Simulation summary

hydroxylated α-Al$_{2}$O$_{3}$(0001) with a bridging OH density of 15.3 nm⁻², band of the O-H stretch of weakly hydrogen-bonded OH bonded to two Al (the lower in wavenumber of 2 such; one mode per cell) at the reacting site before the step O-SiMe3* + TiCl4 → O-TiCl3* + SiMe3Cl (earlier: SiMe3(NMe2) binds at O-H and loses NMe2 as HNMe2), 1.4 nm² surface cell; r²SCAN+rVV10 (remark: such values missed their lab check in r2SCAN+rVV10); harm. freq.: 3853 cm^-1; harmonic frequency of the deuterated isotopologue (D replacing H): 2803 cm^-1
a free-standing (110) film of 6 cation layers cut from tetragonal (P42/nmc) Hf0.5Zr0.5O2, indexed on a 3.6 × 3.6 × 5.2 Å cell, Hf and Zr in alternate planes, with 4 H2O taken up on each face per 26 Å² cell; PBEsol on r²SCAN+rVV10 geometries (remark: the same calculation in r2SCAN+rVV10 missed its lab check; the bare film is only metastable); mean H$_{2}$O uptake energy per molecule, relative to the adsorbate-free film (negative if downhill): -1.249 eV